Simulation summary

Calculations on the etch step (*O)3Si(OH) + HF(g) → (*O)2SiF(OH) + *OH (HF breaking the Si-O back bond) on amorphous SiO2 with 4.1 OH per nm² (at a site where one Si atom starts bonded to O at 1.60, O at 1.63, O at 1.64, O at 1.64 Å, 1.45 nm² cell) with ωB97M-V//r2SCAN+rVV10 (remark: r2SCAN+rVV10 missed its lab check on barriers; a higher saddle may lie on the way; one patch of a glass that a learned potential made; one site of one small amorphous model; the surface is metastable, as it has a lower form) yield an activation barrier (from the adsorbed state) of 1.35 eV, a transition-state energy (relative to the separated reactants) of 0.76 eV and a reverse barrier of 1.87 eV.

With r2SCAN+rVV10, we obtain for an isolated slab with 6 metal-atom layers built from bulk P42/nmc HfO2 in the (001) orientation (indexed on a 3.6 × 3.6 × 5.2 Å cell, bare) (remark: not checked against measurements; the k-mesh can miss a band edge) an electron affinity (from the bulk band edge, mean of both faces) of 3.14 eV.

With HISS, we obtain for a substitutional indium impurity paired with a substitutional gold impurity in diamond cubic silicon (net spin 1 μB at charge -1 and 0 μB at charge -2) (remark: such values missed their lab check) an emission width at 0 K (hole capture at charge -2) of 0.11 eV.

Calculations on an O atom (neighbours Ga at 1.86 Å (which has 4 O), Ga at 1.87 Å (4 O), In at 2.23 Å (5 O)) in low-density non-crystalline InGaZnO4 (mass density 5.24 g/cm³) (defect-free, quenched sample 3) with HSE06 ΔSCF on r2SCAN geometries (remark: not checked against measurements; a learned potential made the glass) yield a core-level O 1s binding-energy shift (relative to its element's mean in the defect-free film) of 0.53 eV.

Calculations on gaseous TeCl(NCO) (name: chloro(isocyanato)tellurium) with ωB97M-V without VV10//ωB97X-D3(BJ) (remark: not checked against measurements) yield a mean static electronic polarizability of 10.9 Å³.

With optB88-vdW on rev-vdW-DF2 geometries, we obtain for an ordered monolayer of the thiol C7H8S (R-SH → RS* + ½ H2, R = benzyl) on pristine (0001) facet of Ru (3.97 molecules per nm², 2 per cell) (remark: this kind of calculation missed its lab check; such changes were mostly too negative; noisy by about 0.05 eV) a change in work function on coating of -1.89 eV.

Calculations on P on Ge's site next to P on Ge's site in diamond-cubic Ge (space group Fd-3m) (in its lowest form at each charge) with HSE06 hybrid DFT (remark: the pair may not be bound) yield a relaxation volume (charge +1, Fermi level at the valence band top) of -4.1 Å³, a relaxation volume (charge +1, Fermi level at the conduction band bottom) of 4.0 Å³, a slope of the formation energy with tensile biaxial strain in the (001) plane (charge +1, Fermi level at the valence band top) of 24 meV/%, a slope of the formation energy with tensile strain under uniaxial stress along [110] (charge +1, Fermi level at the valence band top, minimum over orientations) of -24 meV/% and a slope of the formation energy with tensile strain under uniaxial stress along [110] (charge +1, Fermi level at the valence band top, maximum over orientations) of 48 meV/%.

Calculations on H2 adsorbed on (CH3)3CN-precovered Mo(110) with 1.7 (CH3)3CN per nm² (1.75 nm² cell) with rev-vdW-DF2 (remark: this method missed its lab check on clean surfaces) yield an adsorption energy (negative if bound) of -0.39 eV.